First-principles data

Calculations on monoclinic SnGe$_{3}$Se$_{4}$ in Pm with DFT (LDA) (remark: doubtful: it includes the strain energy of another functional's geometry) yield a heat of formation of -0.28 eV/atom.

With PBE+D3(BJ), we obtain for MoTeSe in R3m a heat of formation of -0.45 eV/atom.

As measured, Mg3Sb2 (P-3m1) has a formation enthalpy of -68.1 kcal/mol. Calculations on Mg3Sb2 in P-3m1 with DFT-PBEsol yield a heat of formation of -0.37 eV/atom.

With LAK, we obtain for rhombohedral silver tantalate in R-3c (remark: doubtful: it includes the strain energy of another functional's geometry) a heat of formation of -2.39 eV/atom.

With r²SCAN+rVV10, we obtain for orthorhombic YNiC$_{2}$ in Amm2 a heat of formation of -0.50 eV/atom.

With MACE-MPA-0 (machine-learned potential), we obtain for monoclinic TiPt$_{2}$NiSi$_{4}$ in Pm a heat of formation of -0.58 eV/atom.

With PW91, we obtain for orthorhombic FeCoB$_{2}$ in Amm2 (remark: doubtful: it includes the strain energy of another functional's geometry) a heat of formation of -0.33 eV/atom.

Calculations on monoclinic Cd$_{2}$ZnHgSe$_{2}$Te$_{2}$ in Pm (1:1 superlattice) with DFT-PBE yield a heat of formation of -0.45 eV/atom.

With PET-OMat-S (machine-learned potential), we obtain for Fe2Sb2PS in Pm a heat of formation of -0.23 eV/atom.

With SCAN, we obtain for monoclinic TiWV$_{2}$O$_{8}$ in P2 (1:1 superlattice) (remark: doubtful: it includes the strain energy of another functional's geometry) a heat of formation of -2.76 eV/atom.

With PET-OMat-S (machine-learned potential), we obtain for tetragonal MnCrRhCo in P4/nmm (1:1 superlattice) a heat of formation of 0.03 eV/atom.

Calculations on trigonal Mn$_{2}$Cd$_{2}$AsPI$_{2}$ in P3m1 (1:1 superlattice) with DFT (LDA) (remark: doubtful: it includes the strain energy of another functional's geometry) yield a heat of formation of 0.06 eV/atom.

With DFT (LDA), we obtain for a 2D sheet of zinc aluminum sulfide (remark: doubtful: it includes the strain energy of another functional's geometry) a heat of formation of -0.98 eV/atom.

Calculations on trigonal Li$_{2}$CuAgF$_{4}$ in P-3m1 (2:2 superlattice) with DFT-PBEsol yield a heat of formation of -1.90 eV/atom.

With DFT (LDA), we obtain for ZrWSn2Se4S4 in P2 (2 + 2 superlattice) a heat of formation of -0.65 eV/atom.

Calculations on monoclinic TiPtSiGe in Pm (1:1 superlattice) with PET-OMAD-S (machine-learned potential) yield a heat of formation of -0.58 eV/atom.